DFT results

crystal	system	theory	remark	result
CH2CCH adsorbed on Hf/N-terminated HfN(100)	-	optB88-vdW//rev-vdW-DF2	the same calculation in rev-vdW-DF2 missed its lab check	ΔEf [CH4(g)/H2(g) reference] 3.07 eV
silicon vacancy near the interface between SiO2 and Si0.75Ge0.25(110) strained to the Si lattice	8.7 Å inside Si0.75Ge0.25 measured from interface 1, 3 Ge + 1 Si first neighbours, Fermi energy at the top of the Si0.75Ge0.25 valence band, μ_Si referenced to Si	HSE06	one site in one model; not checked against measurements	formation energy for a defect charge of +2 3.79 eV; formation energy for a defect charge of 0 3.29 eV; formation energy for a defect charge of -1 3.89 eV; formation energy for a defect charge of -2 4.75 eV; formation energy for a defect charge of -3 5.96 eV
water interstitial (H2O or 2 OH) in amorphous In-Ga-Zn oxide of atomic ratio In:Ga:Zn = 2:1:2	averaged over void-adjacent sites, EF at the CBM, relative to H₂O(g)	HSE06	a learned potential made the glass; not checked against measurements, and a related check on crystals missed; without dispersion	E_f at q = 0, two OH groups -0.75 eV
V_O near the Al2O3/Ge(001) interface	6.0 Å into the amorphous Al2O3 from interface 1, the upper (001) face of Ge against Al2O3, at a site bonded to 3 Al, Fermi level at the VBM of Ge, against O2 molecules	r²SCAN	one site in one model; includes a wider rearrangement of the stack; not checked against measurements	formation energy for a defect charge of +1 5.73 eV; formation energy for a defect charge of 0 6.88 eV